formula, space group, method, remark, formation enthalpy [eV atom⁻¹]
C5FeSe5, C2/c, HSE06, doubtful: it includes the strain energy of another functional's geometry, 1.1
Cs4Mg2SnSi, Amm2, r2SCAN, -, -0.1
Sn6Si3C, R3m, PBEsol, -, 0.4
TiTa2Ge2, P4/mbm, TM, doubtful: it includes the strain energy of another functional's geometry, -0.6
TlSb2Se, P-1, PBEsol, -, 0.0
YScN2, C2, PET-MAD-S 1.6 (machine-learned potential), -, -2.1
Ta3Ir4Al, P4/mmm, r2SCAN, -, -0.8
Ti2InN, R-3m, r2SCAN, -, -1.2